Calculated properties

- surface reaction SiH₂Cl₂* → SiH₂Cl* + Cl* on the silicon-terminated (111) face of C54-phase TiSi₂ at an initial CH₃CH(CH₃)O coverage of 4.4 per nm², cell cross-section 1.36 nm^2: harmonic transition-state theory on optB88-vdW//rev-vdW-DF2 (remark: the same calculation in rev-vdW-DF2 missed its lab check on clean surfaces' barriers; the surface itself rearranges; the layer rearranges into a lower form than its reference; an adsorbed state may be short-lived; the layer has a lower arrangement that the search missed; counts from the reactant's rearranged layer; the top may be too high, as its layer is in a higher form than the reactant's; the search may have missed a lower arrangement of the layer; getting through the layer probably has a higher barrier) log₁₀ of the forward rate constant k_f (s⁻¹) at 200 °C -3.3, log₁₀ of the forward rate constant k_f (s⁻¹) at 300 °C -1.0, log₁₀ of the forward rate constant k_f (s⁻¹) at 400 °C 0.7
- Si₂H₆* → SiH₃SiH₂* + H* on Ru(101̄5) already carrying 5.9 × 10¹⁴ Si adatoms/cm², cell cross-section 1.35 nm^2: harmonic transition-state theory on r2SCAN+rVV10//rev-vdW-DF2 (remark: the same calculation in rev-vdW-DF2 missed its lab check on clean surfaces' barriers; an adsorbate has partly split; an adsorbed state may be short-lived; it may split as it lands) log₁₀ of the forward rate constant k_f (s⁻¹) at 200 °C 13.0, log₁₀ of the forward rate constant k_f (s⁻¹) at 300 °C 13.1, log₁₀ of the forward rate constant k_f (s⁻¹) at 400 °C 13.1
- reaction Ru(CH3C(O)CC(CH3)O)(acac)* → Ru(acac)* + CH3C(O)CC(CH3)O* on Al-terminated RuAl(100), acac: acetylacetonate: harmonic transition-state theory on r2SCAN+rVV10//rev-vdW-DF2 (remark: the same calculation in rev-vdW-DF2 missed its lab check on barriers) log₁₀ of the forward rate constant k_f (s⁻¹) at 200 °C -0.9, log₁₀ of the forward rate constant k_f (s⁻¹) at 300 °C 1.7, log₁₀ of the forward rate constant k_f (s⁻¹) at 400 °C 3.5, lg(k_rev/s⁻¹) at 300 °C, site-normalised, unit coverages 6.7
- the reaction C2H6* → C2H5* + H* on Rh(100): harmonic transition-state theory on optB88-vdW//rev-vdW-DF2 (remark: the same calculation in rev-vdW-DF2 missed its lab check on barriers) log₁₀ of the forward rate constant k_f (s⁻¹) at 200 °C 7.5, log₁₀ of the forward rate constant k_f (s⁻¹) at 300 °C 8.3, log₁₀ of the forward rate constant k_f (s⁻¹) at 400 °C 8.8, lg(k_rev/s⁻¹) at 300 °C, site-normalised, unit coverages 8.3, reactive sticking coefficient at 300 °C (log10) -2.8
- reaction Mo(CH2CHCH2)Cp(CO)* → MoCp(CO)* + CH2CHCH2* on Mo(321): harmonic transition-state theory on rev-vdW-DF2 (remark: this method missed its lab check on barriers; an adsorbate's ring lies on the surface, and has nearly left its metal) log₁₀ of the forward rate constant k_f (s⁻¹) at 200 °C 8.4, log₁₀ of the forward rate constant k_f (s⁻¹) at 300 °C 9.3, log₁₀ of the forward rate constant k_f (s⁻¹) at 400 °C 9.9
- the reaction cyclo[C(CH2CH3)CH2CH2CH2CH]* → cyclo[C(CH2CH3)CH2CH2CHCH]* + H* on Ir(100): harmonic transition-state theory on optB88-vdW//rev-vdW-DF2 (remark: the same calculation in rev-vdW-DF2 missed its lab check on barriers) log₁₀ of the forward rate constant k_f (s⁻¹) at 200 °C 9.2, log₁₀ of the forward rate constant k_f (s⁻¹) at 300 °C 9.9, log₁₀ of the forward rate constant k_f (s⁻¹) at 400 °C 10.4, lg(k_rev/s⁻¹) at 300 °C, site-normalised, unit coverages 5.5, reactive sticking coefficient at 300 °C (log10) 0.0
- reaction Si2H6* → SiH3SiH2* + H* on Si-terminated MnP-type RhSi(011) (axes b < a < c) precovered with 4.4 PF3 per nm², cell cross-section 1.58 nm^2: harmonic transition-state theory on r2SCAN+rVV10//rev-vdW-DF2 (remark: the same calculation in rev-vdW-DF2 missed its lab check on clean surfaces' barriers; an adsorbed state may be short-lived) log₁₀ of the forward rate constant k_f (s⁻¹) at 200 °C 12.0, log₁₀ of the forward rate constant k_f (s⁻¹) at 300 °C 11.8, log₁₀ of the forward rate constant k_f (s⁻¹) at 400 °C 11.7, lg(k_rev/s⁻¹) at 300 °C, site-normalised, unit coverages 8.0
- reaction (Cp)* → CHCHCHCHCH* on Al-terminated Ni2Al3(10-11): harmonic transition-state theory on r2SCAN+rVV10//rev-vdW-DF2 (remark: the same calculation in rev-vdW-DF2 missed its lab check on barriers) log₁₀ of the forward rate constant k_f (s⁻¹) at 200 °C -3.1, log₁₀ of the forward rate constant k_f (s⁻¹) at 300 °C -0.2, log₁₀ of the forward rate constant k_f (s⁻¹) at 400 °C 1.8, log10(k_rev/s⁻¹) at 300 °C 0.1
- surface reaction Co(CH₂CHCH₂)(CO)₃* → Co(CH₂CHCH)(CO)₃* + H* on silicon-terminated CoSi₂(111) precovered with 6.1 CH₂CHCH₂/nm², cell cross-section 1.49 nm^2: harmonic transition-state theory on RPBE//rev-vdW-DF2 (remark: the surface itself rearranges; may be too fast, as any rise to the separated fragments isn't counted; the reactant is unbound in this method, so this means little) log₁₀ of the forward rate constant k_f (s⁻¹) at 200 °C -21.9, log₁₀ of the forward rate constant k_f (s⁻¹) at 300 °C -16.0, log₁₀ of the forward rate constant k_f (s⁻¹) at 400 °C -11.9
- the reaction AlH(acac)* → Al(acac)* + H* on Al/Cu-terminated θ-CuAl2(101), acac: acetylacetonate: harmonic transition-state theory on rev-vdW-DF2 (remark: this method missed its lab check on barriers) log₁₀ of the forward rate constant k_f (s⁻¹) at 200 °C 7.0, log₁₀ of the forward rate constant k_f (s⁻¹) at 300 °C 8.5, log₁₀ of the forward rate constant k_f (s⁻¹) at 400 °C 9.5, lg(k_rev/s⁻¹) at 300 °C, site-normalised, unit coverages 10.7
- reaction Ni(iPr-dad)2* → Ni(CH3CH(CH3)NCHCHNC(CH3)CH3)(iPr-dad)* + H* on Al/Ni-terminated NiAl(110) precovered with 0.6 iPr-dad per nm², 1.64 nm² cell, iPr-dad: 1,4-diisopropyl-1,4-diazabutadiene: harmonic transition-state theory on optB88-vdW//rev-vdW-DF2 (remark: the same calculation in rev-vdW-DF2 missed its lab check on clean surfaces' barriers; may be too fast, as any rise to the separated fragments isn't counted) log₁₀ of the forward rate constant k_f (s⁻¹) at 200 °C 4.7, log₁₀ of the forward rate constant k_f (s⁻¹) at 300 °C 6.0, log₁₀ of the forward rate constant k_f (s⁻¹) at 400 °C 6.8
- reaction Ni(iPr-dad)2* → Ni(iPr-dad)* + iPr-dad* on Ni(111), iPr-dad: 1,4-diisopropyl-1,4-diazabutadiene: harmonic transition-state theory on r2SCAN+rVV10//rev-vdW-DF2 (remark: the same calculation in rev-vdW-DF2 missed its lab check on barriers; the barrier may be far too high, as the path may not begin at the reactant's lowest pose; DFT didn't follow the whole path) log₁₀ of the forward rate constant k_f (s⁻¹) at 200 °C -3.4, log₁₀ of the forward rate constant k_f (s⁻¹) at 300 °C -0.2, log₁₀ of the forward rate constant k_f (s⁻¹) at 400 °C 2.0, lg(k_rev/s⁻¹) at 300 °C, site-normalised, unit coverages -9.3, reactive sticking coefficient at 300 °C (log10) 0.0
- SiH₃SiH₂SiH₂–H bond-breaking step Si₃H₈* → SiH₃SiH₂SiH₂* + H* on Si-terminated t-MoSi₂(112) with 4.0 PF₃ nm⁻² preadsorbed, cell cross-section 1.24 nm^2: harmonic transition-state theory on rev-vdW-DF2 (remark: this method missed its lab check on clean surfaces' barriers; the surface itself rearranges; the layer rearranges into a lower form than its reference; an adsorbed state may be short-lived; the layer has a lower arrangement that the search missed; counts from the reactant's rearranged layer; the top may be too high, as its layer is in a higher form than the reactant's; the search may have missed a lower arrangement of the layer) log₁₀ of the forward rate constant k_f (s⁻¹) at 200 °C 7.8, log₁₀ of the forward rate constant k_f (s⁻¹) at 300 °C 8.5, log₁₀ of the forward rate constant k_f (s⁻¹) at 400 °C 9.0
- breakdown of CHNC already adsorbed on platinum (111) into CH* and CN*: harmonic transition-state theory on optB88-vdW//rev-vdW-DF2 (remark: the same calculation in rev-vdW-DF2 missed its lab check on barriers) log₁₀ of the forward rate constant k_f (s⁻¹) at 200 °C 2.8, log₁₀ of the forward rate constant k_f (s⁻¹) at 300 °C 4.6, log₁₀ of the forward rate constant k_f (s⁻¹) at 400 °C 5.9, lg(k_rev/s⁻¹) at 300 °C, site-normalised, unit coverages 0.5
- dissociation of SiH₃F* into SiH₃* and F* on the Si-terminated HfSi(210) surface (lattice parameters b < c < a): harmonic transition-state theory on RPBE//rev-vdW-DF2 log₁₀ of the forward rate constant k_f (s⁻¹) at 200 °C 6.4, log₁₀ of the forward rate constant k_f (s⁻¹) at 300 °C 7.5, log₁₀ of the forward rate constant k_f (s⁻¹) at 400 °C 8.3, lg(k_rev/s⁻¹) at 300 °C, site-normalised, unit coverages 4.6, reactive sticking coefficient at 300 °C (log10) -2.9
- reaction NiCp(NO)* → Ni(Cp)* + NO* on Ni/Si-terminated NiSi(111) precovered with 1.9 (Cp) per nm², cell cross-section 1.54 nm^2: harmonic transition-state theory on optB88-vdW//rev-vdW-DF2 (remark: the same calculation in rev-vdW-DF2 missed its lab check on clean surfaces' barriers; may be too fast, as any rise to the separated fragments isn't counted) log₁₀ of the forward rate constant k_f (s⁻¹) at 200 °C 8.2, log₁₀ of the forward rate constant k_f (s⁻¹) at 300 °C 9.0, log₁₀ of the forward rate constant k_f (s⁻¹) at 400 °C 9.5, log10 γ (reaction probability per gas-phase collision with the surface, no blocking by the layer, 300 °C) 0.0
- reaction Al(N(CH3)2)(Cp)* → Al(Cp)* + N(CH3)2* on Al/Cu-terminated η2-CuAl(001) (axes b < c < a): harmonic transition-state theory on rev-vdW-DF2 (remark: this method missed its lab check on barriers; no saddle was found on the path) log₁₀ of the forward rate constant k_f (s⁻¹) at 200 °C 6.4, log₁₀ of the forward rate constant k_f (s⁻¹) at 300 °C 7.9, log₁₀ of the forward rate constant k_f (s⁻¹) at 400 °C 9.0, lg(k_rev/s⁻¹) at 300 °C, site-normalised, unit coverages 12.0
- the reaction Mo(C6H6)2(NH3)* → Mo(C6H6)2* + NH3* on Mo/N-terminated β-Mo2N(001): harmonic transition-state theory on rev-vdW-DF2 (remark: this method missed its lab check on barriers; an adsorbate's ring lies on the surface, and has nearly left its metal; no saddle, as the path falls straight to the products) log₁₀ of the forward rate constant k_f (s⁻¹) at 200 °C -8.9, log₁₀ of the forward rate constant k_f (s⁻¹) at 300 °C -4.7, log₁₀ of the forward rate constant k_f (s⁻¹) at 400 °C -1.7
- the reaction Al(iPr-amd)(CH3)* → Al(CH3)* + iPr-amd* on Co(0001), iPr-amd: N,N'-diisopropylacetamidinate: harmonic transition-state theory on rev-vdW-DF2 (remark: this method missed its lab check on barriers) log₁₀ of the forward rate constant k_f (s⁻¹) at 200 °C 7.1, log₁₀ of the forward rate constant k_f (s⁻¹) at 300 °C 8.0, log₁₀ of the forward rate constant k_f (s⁻¹) at 400 °C 8.7, lg(k_rev/s⁻¹) at 300 °C, site-normalised, unit coverages 8.7
- surface reaction AlH(CH₃)₂(a) → AlH(CH₃)(a) + CH₃(a) on Al-terminated Al₃Ti(110) with Cl preadsorbed at 10.0 atoms nm⁻², cell cross-section 1.4 nm^2: harmonic transition-state theory on RPBE//rev-vdW-DF2 (remark: the surface itself rearranges; an adsorbed state may be short-lived; the layer has a lower arrangement that the search missed; may include a further rebuilding of the surface; only an estimate, as no saddle converged) log₁₀ of the forward rate constant k_f (s⁻¹) at 200 °C -3.9, log₁₀ of the forward rate constant k_f (s⁻¹) at 300 °C -1.3, log₁₀ of the forward rate constant k_f (s⁻¹) at 400 °C 0.5
- the reaction Ni(CH2CHCH2)2* → Ni(CH2CHCH2)(CH2CHCH)* + H* on Ni-terminated δ-Ni2Si(100) (axes b < a < c) precovered with 5.7 Cl per nm², 1.05 nm² cell: harmonic transition-state theory on optB88-vdW//rev-vdW-DF2 (remark: the same calculation in rev-vdW-DF2 missed its lab check on clean surfaces' barriers; may be too fast, as any rise to the separated fragments isn't counted) log₁₀ of the forward rate constant k_f (s⁻¹) at 200 °C 2.5, log₁₀ of the forward rate constant k_f (s⁻¹) at 300 °C 4.3, log₁₀ of the forward rate constant k_f (s⁻¹) at 400 °C 5.7, log10 γ (reaction probability per gas-phase collision with the surface, no blocking by the layer, 300 °C) -0.4
- surface reaction SiH₂I₂* → SiHI₂* + H* on silicon-terminated NiSi₂(111) precovered with 7.8 CO/nm², cell cross-section 1.15 nm^2: harmonic transition-state theory on rev-vdW-DF2 (remark: this method missed its lab check on clean surfaces' barriers; the surface itself rearranges; the layer rearranges into a lower form than its reference; the layer has a lower arrangement that the search missed; counts from the reactant's rearranged layer; the top may be too high, as its layer is in a higher form than the reactant's; the layer is metastable) log₁₀ of the forward rate constant k_f (s⁻¹) at 200 °C 2.4, log₁₀ of the forward rate constant k_f (s⁻¹) at 300 °C 4.1, log₁₀ of the forward rate constant k_f (s⁻¹) at 400 °C 5.3
- the reaction Ta(HN(CH3)2)(N(CH3)2)4(NH2)* → Ta(N(CH3)2)4(NH2)* + HN(CH3)2* on N-terminated ε-TaN(10-11): harmonic transition-state theory on rev-vdW-DF2 (remark: this method missed its lab check on barriers) log₁₀ of the forward rate constant k_f (s⁻¹) at 200 °C 10.4, log₁₀ of the forward rate constant k_f (s⁻¹) at 300 °C 11.0, log₁₀ of the forward rate constant k_f (s⁻¹) at 400 °C 11.4, lg(k_rev/s⁻¹) at 300 °C, site-normalised, unit coverages -12.5
- the reaction AlCl2F* → AlClF* + Cl* on Al-terminated D023-ZrAl3(110): harmonic transition-state theory on rev-vdW-DF2 (remark: this method missed its lab check on barriers) log₁₀ of the forward rate constant k_f (s⁻¹) at 200 °C 10.7, log₁₀ of the forward rate constant k_f (s⁻¹) at 300 °C 11.1, log₁₀ of the forward rate constant k_f (s⁻¹) at 400 °C 11.3, lg(k_rev/s⁻¹) at 300 °C, site-normalised, unit coverages 11.3, reactive sticking coefficient at 300 °C (log10) 0.0